{"formula": "F atom loss from gaseous C2H3F to form C2H3", "case": "parent molecule: fluoroethylene", "xc": "r2SCAN-D4//ωB97X-D3(BJ)", "remark": "not checked against measurements", "bond dissociation energy at 0 K [eV]": 5.18}
{"formula": "CH3Cl* on Mo(321)", "xc": "rev-vdW-DF2", "remark": "this method missed its lab check", "adsorption energy (negative if bound) [eV]": -0.88, "formation energy (against CH4(g), HCl(g) and H2(g)) [eV]": -0.03}
{"formula": "wurtzite GaN", "sg": "P63mc, no. 186", "case": "point defect N_i, charge +2, spin 1/2, about C1 symmetry, nucleus: Ga with 4 N at 1.92 to 1.95 Å, 5.38 Å from the atom with the most spin", "xc": "PBEsol on HSE06 geometries", "remark": "the isotropic part lacks core polarization", "isotropic ⁶⁹Ga hyperfine coupling a [MHz]": 15.0, "axial ⁶⁹Ga hyperfine coupling b (A∥ = a + 2b) [MHz]": 1.76}
{"formula": "one W atom on free-standing pristine monolayer h-BN, at 6% biaxial tension", "xc": "r2SCAN+rVV10", "remark": "not checked against measurements; assumes that the spin changes freely", "barrier to pass through the sheet from where it lands [eV]": 1.94}
{"formula": "zinc-blende GeSi", "sg": "F-43m", "case": "Ca on Ge's site, ordered model, charge -2, Ca relaxed off the site, no free-carrier scattering, 1e20 defects/cm³", "xc": "r2SCAN + T-matrix and Boltzmann transport", "remark": "this method missed its lab check on dopants that give free carriers; the real, disordered material conducts heat much less well; rough, as an atom is too loosely held to be harmonic", "lattice thermal conductivity at 200 K [W/(m K)]": 38.9, "lattice thermal conductivity at 400 K [W/(m K)]": 23.9, "lattice thermal conductivity at 600 K [W/(m K)]": 18.7}
{"formula": "surface reaction W(CH3)* + O* ⟶ W(CH2)* + OH* on the W(110) slab", "xc": "r2SCAN+rVV10//rev-vdW-DF2", "remark": "this method puts whole depositions too far uphill", "reaction energy (each species adsorbed separately) [eV]": 0.88}
{"formula": "Si(100)-(2×1):H,NH2 (one of each per dimer, NH2 at the same end of every dimer in a row)", "case": "band of the antisymmetric N-H stretch of NH2 bonded to Si (the higher in wavenumber of 2 such; one mode per cell) at the reacting site after the step N-H* + MoO2Cl2 → N-MoO2Cl* + HCl, slab model with a cell area of 1.2 nm²", "xc": "r2SCAN+rVV10", "remark": "the product may have lower forms", "harmonic wavenumber [cm-1]": 3587, "anharmonic wavenumber (Morse estimate) [cm-1]": 3429, "harmonic wavenumber with D in place of H [cm-1]": 2644}
{"formula": "H loss from CH3NH* to give CH3N* and H* on the Si-terminated (210) facet of TiSi (axis convention b < c < a)", "xc": "optB88-vdW//rev-vdW-DF2", "remark": "not checked against measurements", "reaction energy (each species adsorbed separately) [eV]": -0.51}
{"formula": "non-crystalline SiO2 carrying 4.1 fluorine atoms per nm² of surface", "case": "O atom (in C4H12HfO4; bonded to C and Hf, and to Si of the surface) of reacted Hf(OMe)4 (split into C3H9HfO3 (on O) and CH3O (on Si)), areal coverage of 0.69 per square nanometer", "xc": "r2SCAN+rVV10", "remark": "one small patch, and a learned potential made the glass; the surface is metastable, as it has a lower form; other products may be lower", "bond length O-C [Å]": 1.45, "bond length O-Hf [Å]": 2.61, "bond length O-Si (to the surface) [Å]": 1.64, "height above the adsorbate-free surface's top heavy atom [Å]": -1.8}
{"formula": "gas-phase electron-impact dissociative ionization Fe(OAc)2 + e⁻ → OAc⁺ (rearranged) + Fe(OAc) + 2e⁻", "xc": "PBE0-D3(BJ)//ωB97X-D3(BJ)", "remark": "not checked against measurements; a ground state's spin is unsure", "thermochemical threshold energy at 0 K [eV]": 12.55}
{"formula": "gas-phase reaction Al(iPr-amd)I2 → AlHI2 + CH3CH(CH3)NC(CH3)NC(CH3)CH3", "case": "iPr-amd: N,N'-diisopropylacetamidinate", "xc": "rev-vdW-DF2//PBE0-D3(BJ)", "remark": "not checked against measurements", "reaction enthalpy at 298 K [kJ/mol]": 287.6}
{"formula": "hydroxylated m-ZrO2(-111) with 4.5 × 10¹⁴ bridging OH/cm²", "case": "MoO2Cl2 adsorbed, 10 Pa gas pressure, 1.33 nm² cell", "xc": "transition-state theory on ωB97M-V//r2SCAN+rVV10", "remark": "not checked against measurements; includes a rearrangement of the surface", "log10 of the equilibrium fractional coverage by the intact molecule, ignoring reactions (250 °C)": 0.0}
{"formula": "L10 TiAl(111) with one adsorbed H atom per cell", "case": "slab supercell with a 111 Å² surface area per side", "xc": "LAK + Boltzmann transport", "remark": "the same calculation in r2SCAN missed its lab check on pure metals", "diffuseness 1 - p of electron scattering (share of drift momentum lost, 0 if specular)": 0.830, "added resistivity times thickness per surface of a thick film (averaged over current directions) [μΩ cm nm]": 15.12, "added resistivity times thickness per surface of a thick film (current along [1-10]) [μΩ cm nm]": 12.61, "added resistivity times thickness per surface of a thick film (current along [11-2]) [μΩ cm nm]": 17.63, "diffuse-scattering cross-section per defect [Å²]": 2.5, "rise in resistivity times thickness over the clean surface's, scaled to one defect per nm² [μΩ cm nm]": 0.45}
{"formula": "Al3Li", "sg": "Pm-3m, no. 221", "case": "point defect C_i", "xc": "r²SCAN", "remark": "not checked against measurements; may not be converged with the cell's size", "formation energy relative to that of C's most stable site (extreme Al-rich limit, where a native defect costs no energy) [eV]": 0.00, "formation energy relative to that of C's most stable site (extreme Li-rich limit, where a native defect costs no energy) [eV]": 0.00, "formation energy relative to that of C's most stable site (chemical potentials midway between their two extremes) [eV]": 0.00}
{"formula": "amorphous In-Ga-Zn oxide (In:Ga:Zn = 3:1:1)", "case": "O atom (bonded to 2 Ga and 1 Zn at 1.83 to 1.97 Å), defect-free, quenched sample 4", "xc": "r²SCAN", "remark": "such values missed their lab check; a learned potential made the glass", "quadrupole coupling C_Q of ¹⁷O [MHz]": 4.61, "field-gradient asymmetry η": 0.25}
{"formula": "uncovered TiN(100) compared with amorphous SiO2 having an OH density of 4.1 nm⁻²", "case": "initial uptake of MoCl5 after the inhibitor (tert-butyl)(dimethylamino)dimethylsilane (100 Pa; a full layer wherever it stays), 10 Pa precursor partial pressure", "xc": "transition-state theory on rev-vdW-DF2//r2SCAN+rVV10 (no better than guessing on published processes)", "remark": "this method missed its lab check on sticking probabilities; first steps on ideal surfaces, not a film's selectivity; one patch of a glass that a learned potential made; the slab has a lower form; this approach missed its lab check on selectivity", "log10 of the uptake rate on TiN(100) over that on SiO2 (250 °C)": 14.0}